{"compound": "clean Si(001)-(2×1) surface", "system": "band of the twist of SiH2 bonded to Cl and Ge (one mode per cell) at the reacting site after the step SiH3Cl(g) → SiH2Cl* + H* (at neighbouring atoms of two dimers in one row (bare Si and bare Ge)), 2.4 nm² cell", "method": "rev-vdW-DF2", "remark": "the product may have lower forms", "harmonic wavenumber [cm-1]": 645}
{"compound": "amorphous SiO₂ with 4.1 OH/nm²", "system": "band of the bend of OH bonded to Si (the higher in wavenumber of 2 such; one mode per cell) at the reacting site after the step O-H* + O-Ru(C5H5)* → (O)2Ru* + CpH (earlier: RuCp2 binds at O-H and loses Cp as CpH), 1.5 nm² cell", "method": "DFT-PBEsol", "remark": "such values missed their lab check in r2SCAN+rVV10; one small patch, and a learned potential made the glass; the product may have lower forms", "harmonic wavenumber [cm-1]": 1107}
{"compound": "bare Ru(0001)", "system": "band of the wag of CH2 bonded to C and two Ru (mixed with the twist of CH2 bonded to C and two Ru; the higher in wavenumber of 2 such; one mode per cell) at the reacting site after the step Et* → CH2=CH2* + H* (earlier: Et is adsorbed alone), 1.0 nm² cell", "method": "rev-vdW-DF2", "remark": "such values missed their lab check in r2SCAN+rVV10; the product may have lower forms", "harmonic wavenumber [cm-1]": 1057}